Computed values

Crystal & Space group & System & Theory & Remark & Principal ²⁷Al hyperfine coupling of smallest magnitude [MHz] & Intermediate-magnitude principal value of the ²⁷Al hyperfine tensor [MHz] & Largest-magnitude principal value of the ²⁷Al hyperfine tensor [MHz] \\
\hline
alpha-Al2O3 & R-3c & Hf on Al's site next to Si on Al's site, charge -1, spin 1/2, about C3 symmetry, nucleus: Al with 6 O at 1.85 to 1.98 Å, 4.69 Å from the atom with the most spin, mean of 3 alike & HSE06 & this charge is never the stable one; the isotropic part lacks core polarization & 7.34 & 7.47 & 8.80 \\